Computed values

## La2Zn4Ga3Sn [P-4m2]
vdW-DF2 results
D(E) averaged from about 0.4 eV below to about 0.4 eV above E_F: 0.309 states/eV per atom